Within hybrid DFT (HSE06), TaRbP$_2$O$_8$ (C2/m) (ε_[001] = +1.5%, uniaxial) is found to have a calculated bandgap of 5.1 eV. Ni$_5$Co$_6$Ir (Cmmm) (ε_[001] = +3%, uniaxial) was studied in DFT (r2SCAN), where its atomic volume equals 11 Å^3/atom.